Calculated properties

Within DFT-LDA, Ti4Ru5Sn [P4/mmm] (remark: doubtful: it includes the strain energy of another functional's geometry) is found to have a formation energy of -0.61 eV per atom.

Within r²SCAN, Mn3Fe3Sn2 [Pm] (remark: doubtful: it includes the strain energy of another functional's geometry) is found to have a formation energy of 0.15 eV per atom.

Within PET-OMat-S (machine-learned potential), La3Y3P2As4 [C2] is found to have a formation energy of -1.56 eV per atom.

Within DFT-LDA, In2GaSb3 [Imm2] (remark: doubtful: it includes the strain energy of another functional's geometry) is found to have a formation energy of -0.10 eV per atom.

Within MACE-MPA-0 (machine-learned potential), LiZrAu4 [F-43m] is found to have a formation energy of -0.19 eV per atom.

Within PET-OMAD-S (machine-learned potential), YGa3 [Pm-3m] is found to have a formation energy of -0.58 eV per atom.

Within MS-PBEl, YTiCu6 [Pmm2] (remark: doubtful: it includes the strain energy of another functional's geometry) is found to have a formation energy of -0.13 eV per atom.

Within r²SCAN+SOC, Cd4HgSeTe4 [Cm] (remark: doubtful: it includes the strain energy of another functional's geometry) is found to have a formation energy of -0.52 eV per atom.

PtNi3 [R-3m] was studied in r²SCAN, where its formation energy equals 0.02 eV per atom.

Within GGA-PBEsol, CsK2InF4 [Cm] is found to have a formation energy of -2.40 eV per atom.

Within r²SCAN, Sc6RuTeSe [P-6] is found to have a formation energy of -0.87 eV per atom.

Within DFT-LDA, Ir3S8 [R-3] (remark: doubtful: it includes the strain energy of another functional's geometry) is found to have a formation energy of -0.70 eV per atom.

Co2Ga3 [P-3m1] was studied in DFT-LDA, where its formation energy equals -0.36 eV per atom.

Within PET-OMAD-S (machine-learned potential), Sn4Hf3ZrS12 [Pm] is found to have a formation energy of -1.17 eV per atom.

Within r²SCAN, Nb2VIr5 [Amm2] is found to have a formation energy of -0.62 eV per atom.

HfZn3Ga3 [R-3m] was studied in SevenNet-0 (machine-learned potential), where its formation energy equals -0.16 eV per atom.

Sc6Sn2N [Fm-3m] was studied in GGA-PBEsol, where its formation energy equals -0.92 eV per atom.

NaLiMnI3Br [P1] was studied in vdW-DF-C09 (remark: doubtful: it includes the strain energy of another functional's geometry), where its formation energy equals -1.23 eV per atom.

CsMgTlCl6 [P312] was studied in r²SCAN, where its formation energy equals -1.66 eV per atom.

Sr2SnS3 [C2/c] was studied in PET-OMat-S (machine-learned potential), where its formation energy equals -1.57 eV per atom.

Within HSE, Sc5Sb4S [I4/mmm] (remark: doubtful: it includes the strain energy of another functional's geometry) is found to have a formation energy of -1.27 eV per atom.

Ta3Au2 [I4/mmm] was studied in WC (remark: doubtful: it includes the strain energy of another functional's geometry), where its formation energy equals -0.17 eV per atom.

Within HSE, Cd4ZnSe5 [I-4] is found to have a formation energy of -0.77 eV per atom.

Within HSE, Cs2ZnSnTe4 [I-42m] is found to have a formation energy of -0.77 eV per atom.